DFT results

Compound  Symmetry  Theory  Result  lab value
tetragonal Na₂CdS₂  P4̄m2  r2SCAN  calculated direct band gap 2.25 eV  -
rhombohedral indium(III) oxide  -  HSE06  calculated direct band gap 2.74 eV  In2O3 (Ia-3): optical gap 3.7 eV
monoclinic Li₃ZnAlS₄  P2₁  r²SCANh  calculated direct band gap 4.87 eV; density ρ 2.41 g/cm^3  -
orthorhombic RbCdBrCl₂  Imma  HSE06  calculated direct band gap 2.97 eV  -